DFT results

## fluorinated hexagonal (wurtzite) ZnO(101̄0) with a surface F density of 11.9 nm⁻², F atom (bonded to Mo; one of 3 alike) of intact adsorbed MoF6, coverage 0.75 per nm²
r2SCAN+rVV10 results
remark: the surface is metastable, as it has a lower form; partly dissociated, with a bond stretched by over 18%; at best metastable, as a reacted form is lower; a bond of the surface opens
bond length F-Mo: 1.85 Å
height above the adsorbate-free surface's top heavy atom: 0.9 Å